Simulation summary

## bare alpha-Al2O3(0001), recoil ejection of O from the surface, O held by 3 O-Al bonds to the surface, 0.14 Å below the outermost atom, knocked at 50° to the outward normal with a random open azimuth, 15.08 eV recoil, single trajectory, 1.37 nm² slab cell, 0 K
r2SCAN molecular dynamics results
peak retarding force on the recoiling oxygen atom: 2.23 eV/Å
outward normal displacement of O at peak force: 1.03 Å
outgoing angle θ_out measured from the normal as the O gets clear of the surface: 34 °
tangential kinetic energy of the oxygen atom as it breaks free of the surface: 0.84 eV
slab kinetic energy at the moment of O escape: 1.37 eV
max atomic displacement (slab atoms, at the time of O escape): 0.99 Å

## fluorinated anatase TiO2(001), with 4.7 terminal F per nm², recoil ejection of O from the surface, 13.44 eV O recoil perpendicular to and away from the surface, site 1.90 Å below the outermost atom, 3 O–Ti surface bonds, cell area 1.28 nm², 0 K, one run
r2SCAN molecular dynamics results
peak retarding force on the recoiling oxygen atom: 6.55 eV/Å
outward normal displacement of O at peak force: 1.43 Å
outgoing angle θ_out measured from the normal as the O gets clear of the surface: 35 °
tangential kinetic energy of the oxygen atom as it breaks free of the surface: 0.20 eV
slab kinetic energy at the moment of O escape: 1.60 eV
max atomic displacement (slab atoms, at the time of O escape): 1.11 Å

## fluorinated bixbyite Y2O3(111), with 3.1 bridging F per nm², recoil ejection of O from the surface, kick along the outward normal to the O atom, which has 3 O-Y bonds to the surface and lies 0.55 Å below the highest atom, 1.94 nm² cell at 0 K, one trajectory after a recoil of 10.79 eV
r2SCAN molecular dynamics results
peak retarding force on the recoiling oxygen atom: 4.82 eV/Å
outward normal displacement of O at peak force: 1.25 Å
outgoing angle θ_out measured from the normal as the O gets clear of the surface: 20 °
tangential kinetic energy of the oxygen atom as it breaks free of the surface: 0.17 eV
slab kinetic energy at the moment of O escape: 0.36 eV
max atomic displacement (slab atoms, at the time of O escape): 0.26 Å

## bare tetragonal SrTiO3(001), TiO2-ended, recoil ejection of O from the surface, kick along the outward normal to the O atom, which has 2 O-Sr and 2 O-Ti bonds to the surface and is outermost, 1.21 nm² cell at 0 K, one trajectory after a recoil of 10.23 eV
r2SCAN molecular dynamics results
peak retarding force on the recoiling oxygen atom: 4.76 eV/Å
outward normal displacement of O at peak force: 1.52 Å
outgoing angle θ_out measured from the normal as the O gets clear of the surface: 37 °
tangential kinetic energy of the oxygen atom as it breaks free of the surface: 0.28 eV
slab kinetic energy at the moment of O escape: 1.23 eV
max atomic displacement (slab atoms, at the time of O escape): 0.50 Å

## bare monoclinic HfO2(-111), recoil ejection of O from the surface, kick along the outward normal to the O atom, which has 4 O-Hf bonds to the surface and lies 1.94 Å below the highest atom, 1.31 nm² cell at 0 K, one trajectory after a recoil of 13.7 eV
r2SCAN molecular dynamics results
peak retarding force on the recoiling oxygen atom: 5.36 eV/Å
outward normal displacement of O at peak force: 1.78 Å
outgoing angle θ_out measured from the normal as the O gets clear of the surface: 28 °
tangential kinetic energy of the oxygen atom as it breaks free of the surface: 0.33 eV
slab kinetic energy at the moment of O escape: 1.68 eV
max atomic displacement (slab atoms, at the time of O escape): 0.31 Å

## rearranged form of fluorinated wurtzite ZnO(10-10), with F, recoil ejection of O from the surface, O held by 3 O-Zn bonds to the surface, 1.73 Å below the outermost atom, knocked at 25° to the outward normal with a random open azimuth, 7.681 eV recoil, single trajectory, 1.34 nm² slab cell, 0 K
r2SCAN molecular dynamics results
peak retarding force on the recoiling oxygen atom: 4.75 eV/Å
outward normal displacement of O at peak force: 1.13 Å
outgoing angle θ_out measured from the normal as the O gets clear of the surface: 53 °
tangential kinetic energy of the oxygen atom as it breaks free of the surface: 0.46 eV
slab kinetic energy at the moment of O escape: 0.37 eV
max atomic displacement (slab atoms, at the time of O escape): 0.40 Å